Computed values

| crystal | symmetry | method | remark | net magnetic moment μ [μ_B/atom] |
|---|---|---|---|---|
| praseodymium oxide (Pr2O3) | R-3c, no. 167 | HSE06 | 4f moments left out | 0.00 |
| CaAl2Cl8 | C2/c | r²SCAN+rVV10 | - | 0.00 |